Within RPBE ΔSCF on r2SCAN+rVV10 geometries, a surface Ni atom (bonded to 4 Si, and to Cl and Ta of the adsorbate; 0.4 Å above the adsorbate-free surface's top heavy atom) beside reacted TaCl5 (split into Cl3Ta (on Ni and Si) and 2 × Cl (on Si)) on clean NiSi(010) slab (Miller indices referred to the Pnma cell with b shortest) (at a coverage of 0.89/nm²) (remark: its lab check passed, but had no case like this; the thin slab distorts; the surface is metastable, as it has a lower form; other products may be lower) is found to have a Ni 2p3/2 relative binding energy (substrate line set to zero) of -0.76 eV.